First-principles data

Task: estimate the r²SCAN result for monoclinic Al2CoSi2 (space group C2/m).
Answer: bulk modulus 135 GPa

Q: What does r²SCAN give for Y2Nb2O7 (space group Fd-3m)?
A: The bulk modulus is 191 GPa.

Q: What does r2SCAN+rVV10 give for Cd2Zn5Fe2S10 (space group P-4)?
A: The bulk modulus is 58 GPa.

Task: estimate the r2SCAN+U result for BaLaCoRuO6 (space group P-1).
Answer: bulk modulus 128 GPa

Task: estimate the r²SCAN result for Hf6MnCo9Si2 (space group P-3m1).
Answer: bulk modulus 180 GPa

Task: estimate the r²SCAN result for IrOs2O6 (space group P42/mnm).
Answer: bulk modulus 299 GPa

Q: What does r2SCAN+D4 give for orthorhombic ScOBr (space group Pmmn)?
A: The bulk modulus is 36 GPa.

Task: estimate the r²SCAN result for cubic SnV3 (space group Pm-3n).
Answer: bulk modulus 117 GPa

Q: What does r²SCAN give for monoclinic YLaO3 (space group Cm)?
A: The bulk modulus is 140 GPa.

Q: What does r²SCAN give for tetragonal PtPdCo6 (space group P4/mmm)?
A: The bulk modulus is 211 GPa.

Task: estimate the r²SCAN result for Sc8Ti10N21 (space group Cm).
Answer: bulk modulus 190 GPa

Q: What does r2SCAN+U give for TiTaO4 (space group P-421m)?
A: The bulk modulus is 226 GPa.

Task: estimate the r2SCAN+U result for monoclinic Ti4Cr3FeLi12O20 (space group Pm).
Answer: bulk modulus 124 GPa

Task: estimate the r²SCAN result for cubic ScY3O6 (space group Ia-3).
Answer: bulk modulus 153 GPa

Task: estimate the r²SCAN result for Al2Ge2O7 (space group P2/m).
Answer: bulk modulus 213 GPa

Q: What does r2SCAN+U give for monoclinic IrFeNa2O6 (space group P2_1/c)?
A: The bulk modulus is 100 GPa.